With r²SCAN+U+rVV10, we obtain for monoclinic AlCrCl6 [C2, monoclinic] (remark: the magnetic order is undecided) a maximum atomic magnetic moment μ_max of 2.73 Bohr magnetons, a saturation magnetization of 0.20 T and an energy advantage of parallel spin alignment over the best alternative arrangement of 0.0 meV per magnetic atom. With r2SCAN meta-GGA, we obtain for orthorhombic KI3 [Pnma, orthorhombic] a total magnetic moment per atom of 0.0 μ_B/atom. Calculations on AlTi4N3 MAX phase with r2SCAN meta-GGA yield a phonon-limited resistivity along the most conductive direction at 300 K of 43.95 uOhm cm. With r²SCAN+U, we obtain for orthorhombic TiV2O4 [Cmmm, orthorhombic] (temperature: 300) a Γ_4ph/Γ_total of heat-carrying phonons at 300 K (r2SCAN+U, BTE) of 13.1 %, a MFP above which phonons contribute half of κ_L at 300 K from the Boltzmann transport equation with r²SCAN+U of 21.6 nm and a relative increase in r²SCAN+U κ_ph at T = 300 K with isotope scattering switched off of 0.37 %.